| Compound | Case | Functional | Remark | Ground-state Bader charge of Al [e] | Bader charge on Al in the core-hole state, including the charge of the hole [e] |
|---|---|---|---|---|---|
| AlN(0001) with a 3:4 ratio of adsorbed F to top-layer Al | surface Al atom (bonded to 3 N, and to C of the adsorbate; 1.7 Å below the adsorbate-free surface's top heavy atom; one of 2 alike) beside intact adsorbed AlMe3, at a coverage of 1.00/nm² | r²SCAN on r²SCAN+rVV10 geometries | the slab has an unscreened polarization field; a bond of the surface opens | 2.38 | 2.58 |